DFT results

PBEsol gives the (10-11) surface of W4Ni9 in R-3m (t_film = 11.8 Å) a DOS near EF (about ±0.2 eV) of 1.143 states/eV per atom.
HSEsol predicts that the (11-20) surface of TiWN2 in P3m1 (t_film = 6.1 Å) has a DOS near EF (about ±0.2 eV) of 0.295 states/eV per atom.
LDA gives Sc3Zn4Si2 in P-62m a DOS near EF (about ±0.2 eV) of 0.370 states/eV per atom.
r2SCAN+rVV10 predicts that Ti4Mo in I4/m has a DOS near EF (about ±0.2 eV) of 1.488 states/eV per atom.
HISS gives the (110) surface of Nb2VAu in P4/mmm (t_film = 4.6 Å) a DOS near EF (about ±0.2 eV) of 0.552 states/eV per atom.
r²SCAN gives the (100) surface of SrMgPdGe2 in I-4m2 (6.4 Å film) (remark: doubtful) a DOS near EF (about ±0.2 eV) of 0.474 states/eV per atom.
PBEsol gives the (10-10) surface of Pt3B2 in R-3c (t_film = 5.1 Å) (remark: doubtful) a DOS near EF (about ±0.2 eV) of 0.290 states/eV per atom.
mBEEF gives Mg2Pd3Sb in P-3m1 a DOS near EF (about ±0.2 eV) of 0.347 states/eV per atom.
HISS predicts that the (10-10) surface of Zr3Ir2RhGa3 in P-62m (18.6 Å film) (remark: doubtful) has a DOS near EF (about ±0.2 eV) of 0.448 states/eV per atom.
HSE06 gives a (110)-oriented film of W3GeSi5 (approx. thickness 9 Å, Pd instead of the outermost Ge) a DOS near EF (about ±0.2 eV) of 0.333 states/eV per atom.
r2SCAN+rVV10 predicts that the (110) surface of LiNi2Si in Fm-3m (t_film = 9.7 Å) has a DOS near EF (about ±0.2 eV) of 0.528 states/eV per atom.
WC gives the (001) surface of VNi in P4/nmm (t_film = 10.8 Å) a DOS near EF (about ±0.2 eV) of 1.029 states/eV per atom, a spin polarization near the Fermi level of 23.58 % and a highest spin moment of any atom of 1.786 μ_B.
TM predicts that a (110)-oriented film of Ta4VMo (approx. thickness 9 Å, Nb instead of the outermost V) has a DOS near EF (about ±0.2 eV) of 1.058 states/eV per atom.
HISS predicts that the (010) surface of Co4Pt3Ni in Immm (t_film = 3.7 Å) has a DOS near EF (about ±0.2 eV) of 0.277 states/eV per atom, a spin polarization near the Fermi level of -33.99 % and a highest spin moment of any atom of 2.537 μ_B.
HISS predicts that the (110) surface of HfAlC2 in P4/mmm (t_film = 13.5 Å) has a DOS near EF (about ±0.2 eV) of 0.452 states/eV per atom.
HSE06 predicts that the (11-20) surface of Ag2Cu5 in R-3m (t_film = 5.3 Å) has a DOS near EF (about ±0.2 eV) of 0.268 states/eV per atom.